DFT results

At the HSE06 level, ZnSr3Hg4O8 in R-3m shows an energy of mixing ΔE_mix (reference states: HgZnO2 and HgSrO2, both in space group R-3m) of 58.28 meV atom⁻¹.